Computed values

antipolar orthorhombic (Pbca) ZrO$_2$ doped with 12.5 cat.% Gd, charge-compensated by oxygen vacancies on 3.12% of the O sites, Zr$_{28}$Gd$_4$O$_{62}$ SQS supercell, one configuration, matched to the polar phase's (001) plane at +2% biaxial strain, own lowest-energy orientation by DFT-LDA (remark: not checked against measurements) → shortest cell edge in the pseudocubic setting 4.971 Å, intermediate pseudocubic lattice constant 5.166 Å, longest pseudocubic lattice constant 5.333 Å